1. Ba4SrMg3Si4 [Pm]: DFT (r2SCAN) mean Sr–neighbor distance (4 nearest neighbors) 3.135 Å, mean Mg–neighbor distance (4 nearest neighbors) 2.959 Å
2. Ba3Sr3Ta2N6 [Pm]: hybrid DFT (HSE06) mean Sr–neighbor distance (4 nearest neighbors) 2.724 Å, mean Ba–neighbor distance (4 nearest neighbors) 2.839 Å